First-principles data

We ran HSE06 on ZnGaAl (space group F$\bar{4}$3m, #216) (remark: without LO-TO splitting) and found that its highest optical phonon frequency at Γ is 223 cm^-1.